Simulation summary

CoSn4 (110) (space group Ccce), film thickness 8.2 Å / HSEsol (remark: doubtful: it includes the strain energy of another functional's geometry) / surface formation energy: 0.81 J/m2
TiTaAlN (space group P-6m2), (11-20) surface, 6.0 Å film / HSE12s+SOC / E_vac − E_F: 3.53 eV
InGa2AlN2P2 (space group P1) / PBEsol (remark: doubtful: it relaxed to a cell whose proportions differ from the given one's by over 8%) / mean atomic volume: 16.2 Å³ per atom
Ga3P2As (space group P3m1), Ge replacing Ga (Ge_Ga) (site 4 of 6), 1 in every 18 substituted / r²SCAN / substitution energy: 1.80 eV
Hf3ZrS7Se (space group Pm), neutral S vacancy (V_S) (site 1 of 7), calculated in a cell of 24 atoms / r²SCAN+D3(BJ) / average outward displacement of the defect's nearest neighbors: 0.069 angstrom / maximum host-atom displacement Δr_max: 0.090 angstrom
Co2Al5 (space group P63/mmc), Sn replacing Co (Sn_Co) (12-fold site), 1 in every 8 substituted / r²SCAN / unit-cell edge length a: 7.791 angstrom / lattice parameter c: 7.614 angstrom / average nearest-neighbor distance at the 12-coordinate dopant site: 2.784 angstrom / relative change in mean atomic volume: 5.867 %
Cd2HgZn3S6 (space group Pm), neutral Hg self-interstitial (Hg_i), pure-element reservoirs, 24-atom supercell / PET-MAD-S 1.6 (machine-learned potential) / ΔE_f: 2.84 eV
Ti2Ni2Sn (space group P42/mnm) / HSE06 (remark: doubtful: it includes the strain energy of another functional's geometry) / ΔH_f: -0.51 eV/atom